DFT results

Hg$_2$Mg$_4$SeTe$_5$ (P3m1, #156), +0.8% uniaxial strain along [11-20]; PET-OMat-S (machine-learned potential); volume per atom 34 Å3/atom
BeZnSe$_2$ (P-4m2, #115), +2% uniaxial strain along [001]; SOGGA; calculated band-gap energy 2.3 eV